According to r²SCAN, ZrCu6Ga6 (Immm) has an EFG Vzz (Zr) of 1.70 ×10²¹ V/m², an asymmetry parameter of the electric field gradient at Zr of 0.69, a magnitude of CQ(Zr) of 7.23 MHz and a Zr NQR frequency ν_NQR (highest line) of 2.01 MHz. According to r²SCAN, CdZnO₂ (Cmc2₁) has an EFG Vzz (Cd) of 5.12 ×10²¹ V/m², an asymmetry parameter of the electric field gradient at Cd of 0.35, an EFG Vzz (Zn) of -2.18 ×10²¹ V/m², an asymmetry parameter of the electric field gradient at Zn of 0.41, a magnitude of CQ(Zn) of 6.44 MHz and a Zn NQR frequency ν_NQR (highest line) of 1.87 MHz. According to r²SCAN, Zr₅GeSb₃ (P6₃/mcm) has an EFG Vzz (Ge) of 10.8 ×10²¹ V/m², an asymmetry parameter of the electric field gradient at Ge of 0.00, a magnitude of CQ(Ge) of 51.3 MHz, a Ge NQR frequency ν_NQR (highest line) of 8.54 MHz, an EFG Vzz (Sb) of 7.20 ×10²¹ V/m² and an asymmetry parameter of the electric field gradient at Sb of 0.67. At the r²SCAN level, LiCa3RuO6 (R-3c) shows an EFG Vzz (O) of 5.30 ×10²¹ V/m², an asymmetry parameter of the electric field gradient at O of 0.06, a magnitude of CQ(O) of 3.28 MHz and an O NQR frequency ν_NQR (highest line) of 0.983 MHz.